[DFT (PBEsol)] TiRhCu2 [No. 139]: Debye characteristic temperature from elastic data = 394.0 K
[DFT (PBEsol)] CoAuIn [No. 74]: Debye characteristic temperature from elastic data = 283.9 K
[PET-MAD-S 1.6 (machine-learned potential)] Cu2HgSnSSe3 [No. 8]: Debye characteristic temperature from elastic data = 213.9 K
[DFT (PBEsol)] Cs2GeCl5I [No. 107]: Debye characteristic temperature from elastic data = 133.7 K
[DFT (PBEsol)] Na2CdS2 [No. 156]: Debye characteristic temperature from elastic data = 259.3 K
[DFT-LDA] Sc2Se2Te [Immm]: Debye characteristic temperature from elastic data = 287.5 K
[DFT (PBEsol)] Zn4SSe2Te [No. 25]: Debye characteristic temperature from elastic data = 274.0 K
[HSE06 hybrid DFT] NbMoSi4 [No. 12]: Debye characteristic temperature from elastic data = 711.8 K
[r2SCAN meta-GGA] AlB2-type TiB2 [No. 191]: Debye characteristic temperature from elastic data = 1228 K; vs observed: Debye temperature = 842 K
[MACE-MPA-0+D3(BJ) (machine-learned potential)] CaPbCdO2I2 [No. 8]: Debye characteristic temperature from elastic data = 183.4 K
[DFT (PBEsol)] Mg2CdP2 [No. 156]: Debye characteristic temperature from elastic data = 337.5 K
[DFT (PBEsol)] Li4CaSb2 [No. 166]: Debye characteristic temperature from elastic data = 335.3 K
[PET-OMAD-S (machine-learned potential)] Mg3Cd3Zn4Sn2 [No. 139]: Debye characteristic temperature from elastic data = 181.2 K
[PET-OMAD-S+D3(BJ) (machine-learned potential)] InGa3Al2N6 [Pmm2]: Debye characteristic temperature from elastic data = 593.3 K
[DFT (PBEsol)] CsKNa2Se2 [P4mm]: Debye characteristic temperature from elastic data = 176.9 K
[DFT (PBEsol)] HfSiP2 [No. 6]: Debye characteristic temperature from elastic data = 476.1 K